Calculated properties

Hf2MoN3 (P-6m2), neutral nitrogen self-interstitial (N_i), 48-atom cell, from the pure elements by PET-OMat-S (machine-learned potential) → formation enthalpy 2.14 eV